* NaRuF6 [C2]: BLYP net magnetic moment μ 0.4 μ_B/atom
* Mn2CoIrNi5 [Cm]: DFT-r2SCAN net magnetic moment μ 1.5 μ_B/atom
* Zr3Mn3Ge2Si (10-10) [P-62m], 11.3 Å slab: HSEsol net magnetic moment μ 1.0 μ_B/atom
* Mn3P [Cmcm]: DFT-PBEsol (remark: not the ground state) net magnetic moment μ 0.3 μ_B/atom
* Ti6Mo2AlCo3 [Cmmm]: DFT-PBEsol net magnetic moment μ 0.0 μ_B/atom
* Mn2FePtPd8 [Cm]: DFT-r2SCAN net magnetic moment μ 1.2 μ_B/atom
* PdNi3 (10-10) [R-3m], 5.9 Å slab: DFT-r2SCAN net magnetic moment μ 0.7 μ_B/atom
* MnB4 [Pnnm]: r2SCAN+SOC net magnetic moment μ 0.1 μ_B/atom
* W2Co3Ni3 [R32], (10-10) surface, 7.7 Å film: DFT-r2SCAN (remark: doubtful) net magnetic moment μ 0.3 μ_B/atom
* CrAu8 [I4/mmm]: DFT-HSE06 net magnetic moment μ 0.5 μ_B/atom
* α-TiCl3 [R-3], ultrathin sheet, 2 ML: r2SCAN+D3(BJ) net magnetic moment μ 0.2 μ_B/atom
* Cr2MoVN4 [P-6m2], (11-20) surface, 4.1 Å film: DFT-r2SCAN (remark: doubtful: the run may have ended in a false, metastable or unconverged electronic or spin state) net magnetic moment μ 0.7 μ_B/atom
* Fe4Pt3Pd2 (001) [C2/m], 7.7 Å slab: BEEF-vdW net magnetic moment μ 1.6 μ_B/atom
* Pb2FeBiO6 [C2/m]: r2SCAN+rVV10 (remark: not the ground state) net magnetic moment μ 0.3 μ_B/atom
* FeSO4 (100) [Pmn2_1], 5.9 Å slab: DFT-HSE06 (remark: not the ground state) net magnetic moment μ 0.7 μ_B/atom
* NbPt, (100) surface slab, ca. 9 Å thick, outermost niobium exchanged for vanadium: DFT-PBEsol net magnetic moment μ 0.2 μ_B/atom